Calculated properties

amorphous-phase In2O3, O atom (bonded to 3 In; to 4 In without the defect; 1.50 Å from the defect) at an O vacancy (charge +2; the missing O was bonded to 3 In; nearest metals In at 2.1 Å, In at 2.1 Å, In at 2.3 Å, In at 3.5 Å and In at 3.6 Å) / r²SCAN (remark: such values missed their lab check; a learned potential made the glass; includes a lasting rearrangement of the glass) / ¹⁷O NMR quadrupolar coupling parameter C_Q 4.77 MHz / asymmetry parameter of the nuclear quadrupole interaction 0.35
amorphous InGaZnO_x (In/Ga/Zn molar ratio 4/2/3), O atom (bonded to 1 In, 1 Ga and 1 Zn; 2.30 Å from the defect) at interstitial H (charge +1; as a hydroxyl; nearest metals Zn at 2.5 Å, In at 2.6 Å, Ga at 2.6 Å, In at 3.3 Å and Ga at 3.4 Å) / HSE06 on r2SCAN geometries (remark: such values missed their lab check; a learned potential made the glass; includes a lasting rearrangement of the glass) / ¹⁷O NMR quadrupolar coupling parameter C_Q 4.18 MHz